DFT results

* Si_Hf–V_O pair at the 180° (010) DW in polar o-phase Hf0.5Zr0.5O2 (Pca2_1), Pbca-like wall with tetragonal mode reversed and polar layers in registry, layered cation order along c, q = 0, defect pair at (0, 0, 0) and (0.25, -0.25, -0.25) in the nonpolar parent cell, 3-fold coordinated O site, one pair per 53 Å² of wall, wall motion with O passing through the cation plane: r²SCAN+rVV10 (remark: not checked against measurements) DW migration barrier, defect-free, same wall area 0.743 eV
* ligand substitution in aqueous medium ([Sn(OH)4(H2O)2] + C6H8O7 ⇄ [Sn(C6H6O7)(OH)2(H2O)2] + 2 H2O), ligand, in any protonation state: citrate: PBE0-D3(BJ)/SMD//B3LYP-D4 with 12 explicit outer waters (remark: not checked against measurements, and ωB97M-V/SMD's mean absolute error on binding constants is 1.8 log units) log K at 25 °C 7.0
* gas-phase reaction BiH2(OMe) → BiH3 + HCHO: transition-state theory on ωB97M-V//PBE0-D3(BJ) (remark: not checked against measurements) log10 of the HPL rate constant k∞ in s⁻¹ at 200 °C -10.6, log10 of the HPL rate constant k∞ in s⁻¹ at 300 °C -6.4, log10 of the HPL rate constant k∞ in s⁻¹ at 400 °C -3.5
* Rh(PF3)2* → Rh(PF3)* + PF3* on Al/Rh-terminated RhAl(110): rev-vdW-DF2 (remark: this method missed its lab check; an earlier saddle may be higher) energy barrier for the surface reaction from the adsorbed initial state 0.62 eV
* gas-phase reaction WEt6 → WEt5 + Et: ωB97M-V//PBE0-D3(BJ) BDE_298 130.7 kJ/mol, reaction Gibbs free energy at 298 K and 1 bar 58 kJ/mol, reaction Gibbs free energy at 500 K and 1 bar 11 kJ/mol, reaction Gibbs free energy at 700 K and 1 bar -35 kJ/mol
* amorphous In-Ga-Zn oxide (In:Ga:Zn = 1:3:2), Zn atom (bonded to 4 O; 3.07 Å from the defect) at interstitial H (charge -1; as H on metal; nearest metals Zn at 1.7 Å, Zn at 1.7 Å, Zn at 2.4 Å, Zn at 3.1 Å and In at 3.1 Å): HSE06 on r²SCAN geometries (remark: such values missed their lab check; a learned potential made the glass; usually not the lowest form at this charge) ⁶⁷Zn quadrupolar coupling constant C_Q 20.5 MHz
* gas-phase abstraction Rh(Me-amd)(CO)2 + H → Rh(CH3NC(CH2)NCH3)(CO)2 + H2, Me-amd: N,N'-dimethylacetamidinate: PW6B95-D3(BJ)//ωB97X-D3(BJ) (remark: the same calculation in ωB97M-V missed its lab check on activation energies) H(TS) − H(separated reactants) at 298 K on the doublet (S = 1/2) surface 22.0 kJ/mol
* Ca(O2CH)⁻ formation through loss of neutral O2CH in DEA to gaseous Ca(O2CH)2: CCSD(T)//ωB97X-D3(BJ) (remark: not checked against measurements) thermochemical threshold Eth(0 K) 5.07 eV